DFT results

- Pt3PdGe4 in No. 6: r2SCAN+rVV10 (remark: doubtful: it includes the strain energy of another functional's geometry) ΔH_mix relative to PtGe (Pnma) and PdGe (Pnma) -10.00 meV atom⁻¹